DFT results

Crystal, Space group, System, Functional, Remark, Total spin moment per cell [μB], Maximum site-projected spin moment [μB]
K₂CaC₂O₆, R-3m, "neutral Va_K, 33-atom supercell", DFT (PBE), "doubtful: the moment doesn't fit the electron count, so bands are partly filled on this k-mesh", 0.778, 0.043